First-principles data

Task: estimate the mBJ result for LiFeF4 in I41/amd (remark: not the ground state).
Answer: largest atomic spin magnetic moment 4.295 μ_B

Q: What does vdW-DF2 give for CaCu5-type LaCo₅?
A: The total magnetic moment per atom is 1.14 μB/atom.
When LaCo5 (P6/mmm) is measured, the saturation moment per atom is 1.18 μB (CaCu5 type).

Q: What does rigid-ion Morse (force field) give for m-Li₂ZrO₃?
A: The V/N is 10.1 A^3/atom.

Q: What does SCAN give for YAlN2 in P4/mmm (on the lattice of ScAlN2) (remark: without LO-TO splitting)?
A: The maximum zone-center phonon frequency (no LO-TO splitting) is 790 cm⁻¹.